* TiGeO4 (space group Cmmm), neodymium substitutional on titanium, in the growth that favours it most: r2SCAN with HSE06 band edges midgap formation energy 4.03 eV
* ordered Hf0.5Zr0.5O2 (space group Pc), defect pair of interstitial oxygen and interstitial oxygen, an ordered alloy: HSE06 hybrid DFT (remark: the host may rearrange around O_i–O_i(+4); O_i–O_i(+4) may not be converged) E(2+/4+) - E_VBM 0.83 eV, E_CBM - E(2+/4+) 4.76 eV